Calculated properties

When the reaction BH2F* → BHF* + H* on Mo(321) is calculated with rev-vdW-DF2, the B–H distance in the transition state, breaking bond is 1.69 angstrom, the modulus of the imaginary harmonic frequency of the transition structure on a rigid slab is 402 cm^-1, the net charge on the adsorbate at the saddle point (Bader partitioning) is -0.96 e and the ZPE correction to the forward barrier is -0.10 eV.